triclinic PbAuF4 (space group P-1) was studied in r2SCAN+rVV10, where its Pb 6s orbital occupancy per atom equals 1.9, its centroid of the occupied Pb 6s PDOS (E_VBM = 0) equals -4.27 eV, its Pb 6p orbital occupancy per atom equals 0.7, its centroid of the occupied Pb 6p PDOS (E_VBM = 0) equals -3.32 eV, its Au 5d orbital occupancy per atom equals 9.0 and its centroid of the occupied Au 5d PDOS (E_VBM = 0) equals -3.06 eV.

Within r2SCAN meta-GGA, orthorhombic CrFeAlB2 (space group Amm2) is found to have a B 2p orbital occupancy per atom of 2.6 and a band center ε_2p − EF of occupied B states of -5.79 eV.

Within r2SCAN meta-GGA, orthorhombic La2Ni3Ge5 (space group Ibam) is found to have a Ge 4s orbital occupancy per atom of 1.4, a band center ε_4s − EF of occupied Ge states of -8.89 eV, a Ge 4p orbital occupancy per atom of 2.8 and a band center ε_4p − EF of occupied Ge states of -3.45 eV.

monoclinic LaPtAu11 (space group C2/m) was studied in r2SCAN meta-GGA, where its Au 5d orbital occupancy per atom equals 9.7 and its band center ε_5d − EF of occupied Au states equals -4.36 eV.

triclinic CoSb2S2O4F12 (space group P-1) was studied in r2SCAN+U+rVV10, where its Co 3d orbital occupancy per atom equals 7.1, its centroid of the occupied Co 3d PDOS (E_VBM = 0) equals -2.03 eV, its Sb 5s orbital occupancy per atom equals 0.6, its centroid of the occupied Sb 5s PDOS (E_VBM = 0) equals -8.52 eV, its Sb 5p orbital occupancy per atom equals 0.8 and its centroid of the occupied Sb 5p PDOS (E_VBM = 0) equals -5.20 eV.

ScGaSn (space group Cmcm) was studied in r2SCAN meta-GGA, where its Sc 3d orbital occupancy per atom equals 2.0, its band center ε_3d − EF of occupied Sc states equals -1.74 eV, its Ga 4s orbital occupancy per atom equals 1.2, its band center ε_4s − EF of occupied Ga states equals -5.71 eV, its Ga 4p orbital occupancy per atom equals 2.1 and its band center ε_4p − EF of occupied Ga states equals -3.09 eV.

Within r2SCAN meta-GGA, Ba3Gd2MoO9 (space group C2/c) is found to have a Mo 4d orbital occupancy per atom of 3.4, a centroid of the occupied Mo 4d PDOS (E_VBM = 0) of -4.14 eV, an O 2p orbital occupancy per atom of 5.0 and a centroid of the occupied O 2p PDOS (E_VBM = 0) of -1.66 eV.

Within r2SCAN+rVV10, monoclinic C9H12N2O2S (space group P21) is found to have a N 2p orbital occupancy per atom of 3.9, a centroid of the occupied N 2p PDOS (E_VBM = 0) of -4.61 eV, a S 3p orbital occupancy per atom of 1.4 and a centroid of the occupied S 3p PDOS (E_VBM = 0) of -7.38 eV.

Within r2SCAN+rVV10, C2H8MnN10 (space group P21) is found to have a H 1s orbital occupancy per atom of 0.5 and a centroid of the occupied H 1s PDOS (E_VBM = 0) of -6.22 eV.

Within r2SCAN+rVV10, triclinic C10H9Cl3IO4S4 (space group P-1) is found to have a S 3p orbital occupancy per atom of 3.6, a centroid of the occupied S 3p PDOS (E_VBM = 0) of -5.00 eV, an I 5p orbital occupancy per atom of 4.8, a centroid of the occupied I 5p PDOS (E_VBM = 0) of -2.78 eV, a Cl 3p orbital occupancy per atom of 3.8 and a centroid of the occupied Cl 3p PDOS (E_VBM = 0) of -4.18 eV.

Within r2SCAN meta-GGA, orthorhombic Nb15Mo (space group Cmmm) is found to have a Nb 4d orbital occupancy per atom of 4.2, a band center ε_4d − EF of occupied Nb states of -1.68 eV, a Mo 4d orbital occupancy per atom of 5.3 and a band center ε_4d − EF of occupied Mo states of -1.86 eV.

Within r2SCAN meta-GGA, Na3Np3PuS8 (space group R-3m) is found to have a Np 6d orbital occupancy per atom of 2.0, a Np 5f orbital occupancy per atom of 4.1, a band center ε_5f − EF of occupied Np states of -0.88 eV, a Pu 6d orbital occupancy per atom of 2.2, a Pu 5f orbital occupancy per atom of 5.2 and a band center ε_5f − EF of occupied Pu states of -1.02 eV.